Calculated properties

[RPBE//rev-vdW-DF2] H₂O* + Cl* → HCl* + OH* on Ir(111): activation barrier from the separately adsorbed reactants = 1.37 eV
[r2SCAN+rVV10] initially bare RuAl(110), after adsorbing 1.0 Cl per nm², removal of one surface atom as Ru(g), 1.00 nm² cell (remark: not checked against measurements; an upper bound; r2SCAN+rVV10's magnetism here may be an artefact): removal energy (at the easiest site found, with any ligands taken from the surface) = 7.10 eV
[rev-vdW-DF2//r2SCAN+rVV10] fluorinated (0001)-oriented alpha-phase Al₂O₃, fluorine areal density 15.3×10¹⁴ cm⁻², ligand transfer F* + NbCl5 → Cl* + NbFCl4, which hands Cl to a top Al atom (originally bonded to 3 O and 3 F), in-plane supercell area: 1.37 nm2 (remark: r2SCAN+rVV10 missed its lab check on barriers; a surface atom is also pulled from its site; the products lie above the transition state; the saddle covers only part of the step): activation barrier (from the adsorbed state) = 1.83 eV, transition-state energy (relative to the separated reactants) = 1.54 eV
[PBE0-D3(BJ)//ωB97X-D3(BJ)] the gas-phase dissociative ionization e⁻ + MoO2(NEtMe) → MoO(NEtMe)⁺ + O + 2 e⁻ (remark: not checked against measurements): thermochemical threshold energy at 0 K = 13.52 eV
[RPBE//r2SCAN+rVV10] α-cristobalite SiO₂(101) with 4.9 Q3 silanols (single Si-OH) per nm², reaction O-WCl4* + H2O → O-WCl3(OH)* + HCl (co-reactant's ligand exchange; following O-H* + WCl5 → O-WCl4* + HCl; the grafted W is bonded to one O and one OH of the surface), 1.63 nm² simulation cell (remark: not checked against measurements): adsorption energy before reaction (negative if bound) = -0.98 eV, reaction energy (from the separated reactants to the separated products) = -0.29 eV, reaction energy (from the separated reactants to the separated products, at the best site found) = -0.18 eV, reaction energy (from the separated reactants to the adsorbed products, before desorption) = -0.02 eV, desorption energy of the gaseous product = -0.27 eV
[LAK on r2SCAN geometries] amorphous InGaZnO₄ quenched at 270 K/ps, O atom (bonded to 1 In and 2 Ga; 3.71 Å from the defect) at an O vacancy holding one H (charge +1; as H on metal; the missing O was bonded to 1 In, 1 Ga and 2 Zn; nearest metals Ga at 1.9 Å, Zn at 2.4 Å, Zn at 2.5 Å, In at 2.8 Å and Ga at 3.3 Å) (remark: such values missed their lab check; a learned potential made the glass): quadrupole coupling C_Q of ¹⁷O = 4.95 MHz
[HSE06 on r2SCAN geometries] non-crystalline In–Ga–Zn oxide with [In]:[Ga]:[Zn] = 2:2:1, O atom (bonded to 2 In and 1 Ga at 1.84 to 2.15 Å), quenched sample no. 8, free of defects (remark: such values missed their lab check; a learned potential made the glass): quadrupole coupling C_Q of ¹⁷O = 5.01 MHz
[r2SCAN + T-matrix and Boltzmann transport] B4 zinc monoxide, indium dopant on a zinc site (In(Zn)), defect charge +1, conc. 1E20 cm-3, temp. 300 K, relaxation-time approx., w/o free-carrier scattering (remark: this method missed its lab check on dopants that give free carriers; the defect's scattering is probably a little low): phonon frequency (below which 50% of the heat is carried) = 2.0 THz, phonon mean free path (below which 50% of the heat is carried) = 89 nm
[r2SCAN+rVV10] clean monoclinic HfO₂(-111) surface, etch step CH2F2(g) → CH2F (on 1 Hf and 1 O) + F (on 1 Hf) (CH2F2 breaking its C-F bond), in-plane supercell area: 1.31 nm2 (remark: not checked against measurements): activation barrier (from the adsorbed state) = 1.29 eV, transition-state energy (relative to the separated reactants) = 0.42 eV, reverse barrier = 2.71 eV, overall barrier (largest rise from any state to a later one) = 1.29 eV
[optB88-vdW//rev-vdW-DF2] CH₂CNC adsorbed on the Rh(111) surface (remark: the same calculation in rev-vdW-DF2 missed its lab check): formation energy (against CH4(g), NH3(g) and H2(g)) = 4.30 eV
[harmonic transition-state theory on optB88-vdW//rev-vdW-DF2] CNH₂* dissociation into NH₂* and C* on the Al-terminated Al₃Ti(110) surface (remark: the same calculation in rev-vdW-DF2 missed its lab check on barriers): log10 of the forward rate constant in s⁻¹ (200 °C) = 5.1, log10 of the forward rate constant in s⁻¹ (300 °C) = 6.5, log10 of the forward rate constant in s⁻¹ (400 °C) = 7.6
[r2SCAN+rVV10//rev-vdW-DF2] Ta(CO)₃* dissociation to Ta(CO)₂* + CO* on TaSi₂(10-12)-Si (remark: the same calculation in rev-vdW-DF2 missed its lab check): activation barrier from the adsorbed reactant = 0.42 eV